Simulation summary

1. Rb2Zn3S4 [Ibam]: DFT (r2SCAN) bulk over shear modulus 1.87, longitudinal sound speed 3.83 km/s, transverse sound speed 2.14 km/s, mean sound speed 2.39 km/s, Debye temperature 246 K, minimum lattice thermal conductivity 0.54 W/(m K)
2. Na2FeSe2 [#72]: DFT (r2SCAN) field gradient Vzz (Na) -0.29 ×10²¹ V/m², field gradient's asymmetry (Na) 0.50, quadrupole coupling size (Na) 0.732 MHz, highest NQR line (Na) 0.381 MHz, field gradient Vzz (Fe) -3.19 ×10²¹ V/m², field gradient's asymmetry (Fe) 0.66
3. La4RuTe3 [#13]: r2SCAN+rVV10 electrons per atom (filled shells, Te 5s) 1.6, band centre from the Fermi level (filled shells, Te 5s) -11.75 eV, electrons per atom (filled shells, Te 5p) 4.5, band centre from the Fermi level (filled shells, Te 5p) -3.47 eV
4. Ta2NbRu [#123]: DFT (r2SCAN) states at the Fermi level per eV per atom of its element (Ta 5d) 0.30, states at the Fermi level per eV per atom of its element (Nb 4d) 0.57, states at the Fermi level per eV per atom of its element (Ru 4d) 0.30